Calculated properties

Nb₅CoGa₂(001) surface [I4/mcm] by r2SCAN -> surface energy 2.27 J/m²
BaSr₃Be₄F₁₆(010) surface [P1] by r2SCAN -> surface energy 0.40 J/m²
In₂GaAlAs₄ [I4̄] by an optimally tuned hybrid with spin-orbit coupling -> theoretical band gap 1.12 eV
CuAu-ordered InGaSb₂ by r2SCAN+rVV10 -> energy of formation -0.18 eV per atom